{"formula": "ordered Ga0.5In1.5O3", "sg": "Pm, no. 6", "case": "+2% uniaxial strain along [100]", "xc": "PBEsol", "remark": "doubtful", "hole conductivity effective mass (directional harmonic mean) [mₑ]": 1.927}